Computed values

Within r2SCAN+rVV10, an N atom (bonded to 2 C and Ti, and to Ge of the surface; one of 2 alike) of intact adsorbed Ti(NMe2)4 on bare Ge(100), with buckled dimers (p(2×2)) (coverage 0.78 per nm²) is found to have a shortest bond length N-C of 1.47 Å, a longest bond length N-C of 1.48 Å, a bond length N-Ti of 2.25 Å, a bond length N-Ge (to the surface) of 2.01 Å and a height above the adsorbate-free surface's top heavy atom of 1.4 Å.
the transition state of the gas-phase oxidative addition Pt(CH3)2(cod) + H2S → PtH(CH3)2(cod)(SH) (singlet path; cod: 1,5-cyclooctadiene) was studied in ωB97X-D3(BJ), where its magnitude of the imaginary frequency equals 332 cm-1 and its total Hirshfeld charge on the first reactant's atoms equals 0.05 e.
The etch step (*Si)3SiH + NF2(g) → (*Si)3Si• + NHF2(g) (NF2• taking H) on H-terminated Si(111) (one H per surface Si atom) (1.15 nm² cell) was studied in rev-vdW-DF2//r2SCAN+rVV10 (remark: not checked against measurements), where its adsorption energy before reaction (negative if bound) equals -0.11 eV, its reaction energy (from the separated reactants to the separated products) equals 0.15 eV, its reaction energy (from the separated reactants to the adsorbed products, before desorption) equals -0.09 eV and its desorption energy of the gaseous product equals 0.24 eV.
Ar_i diffusion in TaN in No. 187 (at rest Ar takes a site of N and pushes that atom out, in the fastest direction, along [001]) was studied in r2SCAN+rVV10 + harmonic transition-state theory on rescaled r2SCAN geometries and vibrations (remark: not checked against measurements; the small cell strains the interstitial, raising its energy; a lower, broken-up form of the interstitial isn't counted; the small cell strains the saddle, raising its energy; a lower path may have been missed; most of the impurity would be trapped at vacancies, so a measured diffusivity would be lower; reaching this path from the most stable site may cost more), where its log10 of the diffusivity in m²/s (100 °C) equals -43.2, its log10 of the diffusivity in m²/s (400 °C) equals -27.1, its log10 of the diffusivity in m²/s (800 °C) equals -19.6, its activation energy of diffusion (Arrhenius slope at 400 °C) equals 2.68 eV and its log10 of the diffusion prefactor D0 in m²/s (400 °C) equals -7.0.
A C atom (bonded to 3 H and Si; C-Si 1.84 Å) of intact adsorbed SiMe3(OEt) on dehydrated amorphous SiO2 surface exposing strained silicon atoms and bearing 1.4 free OH groups per square nanometer (coverage 0.69 per nm²) was studied in PBEsol ΔSCF on r2SCAN+rVV10 geometries (remark: not checked against measurements; one small patch, and a learned potential made the glass; the surface is metastable, as it has a lower form), where its core-level C 1s binding-energy shift (relative to C bonded to 3 H and Si in gaseous SiMe3(OEt), 1.86 Å from its heavy neighbour) equals 0.15 eV.
Within r2SCAN, the H_i-V_O associate in α-quartz GeO2 (charge +1, C1 symmetry, local vibrational mode: the 3rd highest of 4, a bend or wag of H across its bond to O, in a phonon gap) is found to have a share of the mode's kinetic energy (on the defect's H) of 0.78, a share of the mode's kinetic energy (on a nearby O) of 0.11, a share of the mode's kinetic energy (on an O 1.00 Å from the defect's H) of 0.05 and an angle of the motion from the c axis (for the defect's H) of 39 degrees.
Within r2SCAN ΔSCF on r2SCAN+rVV10 geometries, a surface Hf atom (bonded to 6 O, and to As of the adsorbate; 1.1 Å below the adsorbate-free surface's top heavy atom) beside intact adsorbed AsH3 on clean monoclinic HfO2(-111) slab (coverage 0.76 per nm²) (remark: its lab check passed, but had no case like this; less sure for a transition metal in a compound) is found to have a core-level Hf 4f7/2 binding-energy shift (relative to the substrate's own line) of 0.20 eV, an initial-state part of the Hf 4f7/2 shift (relative to the substrate's own line) of 0.19 eV and a final-state (screening) part of the Hf 4f7/2 shift (relative to the substrate's own line) of 0.01 eV.
A Ga atom (bonded to 5 O; to 6 O without the defect; 2.17 Å from the defect) at an O vacancy (charge +2; the missing O was bonded to 3 Ga; nearest metals Ga at 1.7 Å, Ga at 2.1 Å, Ga at 2.2 Å, Ga at 2.5 Å and Ga at 3.3 Å) in amorphous In-Ga oxide (In:Ga = 1:5) was studied in r2SCAN (remark: such values missed their lab check; a learned potential made the glass), where its quadrupole coupling C_Q of ⁷¹Ga equals 23.9 MHz and its field-gradient asymmetry η equals 0.18.
The reaction HF(g) → F(surface) + 1/2 H2(g) on initially bare AlN(10-10), after adsorbing 6.5 F per nm² (0.93 nm² cell) was studied in RPBE//r2SCAN+rVV10 (remark: not checked against measurements; a rebuilt layer, which a real surface needn't reach), where its mean reaction energy (from zero up to this coverage) equals -1.63 eV.
Within r2SCAN+rVV10, the reaction Ga(C2H5)2* → GaC2H5* + H* + C2H4(g) (β-hydride elimination; the group's β H atom goes to a surface In atom that is bonded to its site) at two bonded surface atoms (In-H and P-Ga(C2H5)2) on otherwise clean InP(110) (1.47 nm² cell) is found to have a zero-point correction to the activation barrier (from the start of the path) of -0.16 eV and a zero-point correction to the reaction energy (to the separated products) of -0.21 eV.
Within r2SCAN, a Ga atom (bonded to 4 O; 3.47 Å from the defect) at an O vacancy (charge +2; the missing O was bonded to 4 In; nearest metals In at 1.8 Å, In at 2.3 Å, In at 2.5 Å, In at 2.8 Å and Ga at 3.5 Å) in amorphous indium gallium oxide with an atomic In:Ga ratio of 2:1 (remark: not checked against measurements; a learned potential made the glass; includes a lasting rearrangement of the glass; without the cell's charged background, about 0.2 eV higher per unit of positive charge; with the core hole its sign may differ) is found to have an initial-state Ga 1s binding-energy shift (relative to its element's mean in the defect-free film) of 0.04 eV and an initial-state Ga 1s binding-energy shift (relative to the same atom without the defect) of 0.12 eV.
An ordered monolayer of the thiol C6HF5S (R-SH → RS* + ½ H2, R = pentafluorophenyl) on bare (0001)-oriented ruthenium surface (3.97 molecules per nm², 2 per cell) was studied in BEEF-vdW on rev-vdW-DF2 geometries (remark: this kind of calculation missed its lab check; such changes were mostly too negative), where its change in work function on coating equals 0.10 eV.
The band of the symmetric N-H stretch of weakly hydrogen-bonded NH2 bonded to Ga (4 modes per cell) at the reacting site before the step N-H* + HfCl4 → N-HfCl3* + HCl on GaN(10-10) fully covered with Ga–NH2 and N–H groups (one adsorbate per top-layer Ga or N) (1.0 nm² cell) was studied in r2SCAN+rVV10, where its harmonic wavenumber (intensity-weighted mean) equals 3392 cm-1 and its harmonic wavenumber with D in place of H equals 2457 cm-1.
an unsupported (110) slab of rutile SnO2 (space group P42/mnm) containing 4 cation layers (2×1 cell, with 2 HF taken up on each face per 43 Å² cell) was studied in LDA on r2SCAN+rVV10 geometries (remark: not checked against measurements), where its surface energy (mean of both faces, relative to the crystal and free HF at 0 K) equals -0.32 J/m2, its energy relative to the bulk rutile (P42/mnm) phase and free HF at 0 K equals -105.8 meV per cation and its energy change from the bare film (per HF taken up, negative if favorable) equals -2.229 eV.
Within RPBE//rev-vdW-DF2, I atom transfer from adsorbed SiCl2I2 to the Si-terminated Mo5Si3(110) surface, leaving SiCl2I* (remark: not checked against measurements) is found to have a reaction energy (each species adsorbed separately) of -1.08 eV.
diffusion of the interstitial H along the coincidence interface of RuAl(110) with Ta-terminated WC-type TaN(0001) (matched at 6:10 surface cells, rotated by 24.7°, TaN strained by 1.6% and -0.5%) was studied in r2SCAN (remark: this method missed its lab check; an idealized interface), where its migration barrier (along [001]) equals 0.55 eV, its migration barrier (along [1-10]) equals 0.55 eV, its migration barrier in the easiest direction minus the bulk's equals 0.35 eV and its migration barrier in the easiest direction minus the bulk's, plus the segregation energy equals -0.07 eV.
An O atom (bonded to 4 Zn; 3.89 Å from the defect) at an O vacancy holding one H (charge -1; as H on metal; the missing O was bonded to 1 Ga and 3 Zn; nearest metals Zn at 1.8 Å, Zn at 1.9 Å, Zn at 1.9 Å, Ga at 2.3 Å and Zn at 3.2 Å) in amorphous gallium zinc oxide with an atomic Ga:Zn ratio of 1:2 was studied in LAK on r2SCAN geometries (remark: such values missed their lab check; a learned potential made the glass; metals trap two of the electrons, and in HSE06 such forms are almost never as stable as charge +1), where its quadrupole coupling C_Q of ¹⁷O equals 2.15 MHz.
Within PBEsol, the Ga impurity on the (100) surface of Cu in No. 225 (unreconstructed, with the step along [011], on the vicinal (9 -1 1) surface with terraces 11.4 Å wide, one Ga per 7.6 Å of step, with Ga as an adatom on the terrace) (remark: converged only to about 0.04 eV) is found to have a change in the work function from the clean surface's of -0.08 eV.
The V_Zn-Al_Zn associate in zinc blende ZnS in No. 216 (charge -1) was studied in r2SCAN (remark: such values missed their lab check, which had only other elements), where its initial-state S 2p binding-energy shift from the perfect crystal (one atom 4.0 Å from the defect's centre) equals 0.09 eV, its initial-state Zn 2p binding-energy shift from the perfect crystal (mean over 3 atoms 4.9 Å from the defect's centre) equals -0.63 eV, its initial-state Zn 2p binding-energy shift from the perfect crystal (one atom 5.0 Å from the defect's centre) equals -0.64 eV and its initial-state Zn 2p binding-energy shift from the perfect crystal (one atom 5.6 Å from the defect's centre) equals -0.66 eV.
Within optB88-vdW//rev-vdW-DF2, the reaction Zr(CH3O)(MeCp)(CH3)* → Zr(CH3O)(CH3)* + (MeCp)* on Si-terminated ZrSi2(021) (axes c < a < b) (remark: the same calculation in rev-vdW-DF2 missed its lab check) is found to have an activation barrier from the adsorbed reactant of 2.01 eV.
The recoil ejection of AlCl from the surface of chlorinated α-Al2O3(0001), with 5.1 terminal Cl and 5.1 bridging OH per nm² (kick along the outward normal to the group fragment of 1 Al and 1 Cl as a whole, which has 3 Al-O bonds to the surface and whose Al lies 2.09 Å below the highest atom, 1.37 nm² cell at 0 K, one trajectory after a recoil of 20.64 eV) was studied in r2SCAN molecular dynamics, where its largest displacement in the slab (as the fragment of 1 Al and 1 Cl comes clear) equals 0.51 Å.
a free-standing (001) film of 6 cation layers cut from antipolar orthorhombic (Pbca) HfO2 (indexed on a 10.0 × 5.2 × 5.0 Å cell, bare, doped with 1 Ti for Hf per 52 Å² cell, dopants in the second cation layer) was studied in r2SCAN+rVV10 (remark: not checked against measurements; the k-mesh can miss a band edge), where its ionisation energy (face near the dopants) equals 6.89 eV, its ionisation energy (far face) equals 7.09 eV, its electron affinity (face near the dopants) equals 4.44 eV, its electron affinity (far face) equals 4.63 eV and its calculated band gap (counting any surface states) equals 2.45 eV.
Within r2SCAN, an In atom (with a share of the trapped electrons; neighbours O at 2.16, 2.19, 2.26 and 2.38 Å; nearest metal In at 3.12 Å; 3.23 Å from the defect) at interstitial H (charge -1; as a hydroxyl; nearest metals Ga at 2.5 Å, In at 2.6 Å, Zn at 2.6 Å, Zn at 3.0 Å and In at 3.1 Å) in amorphous indium gallium zinc oxide with an atomic ratio of In:Ga:Zn = 3:2:1 (remark: such values missed their lab check, which had only other elements; a learned potential made the glass; it may ionize in a larger cell; metals trap two of the electrons, and in HSE06 such forms are almost never as stable as charge +1; includes a lasting rearrangement of the glass) is found to have a quadrupole coupling C_Q of ¹¹⁵In of 219 MHz and a field-gradient asymmetry η of 0.56.
Within optB88-vdW//rev-vdW-DF2, dissociation of adsorbed SiH2Cl2 into SiHCl2* and H* on the Ru/Si-terminated (110) surface of CsCl-type RuSi at an extra Si precoverage of 14.4 nm⁻² (0.97 nm² cell) (remark: not checked against measurements; the surface itself rearranges) is found to have a reaction energy (each species adsorbed separately) of -0.60 eV.